{"formula": "homonuclear pair of neutral zirconium atoms in isolation", "case": "lowest-energy spin-unrestricted solution found", "xc": "scalar-relativistic CCSD(T)", "remark": "unlike r2SCAN's", "Nα − Nβ at R = 0.3 Å": 2, "Nα − Nβ at R = 1.3 Å": 2, "Nα − Nβ at R = 1.4 Å": 2, "Nα − Nβ at R = 1.5 Å": 2, "Nα − Nβ at R = 1.6 Å": 2, "Nα − Nβ at R = 1.8 Å": 2}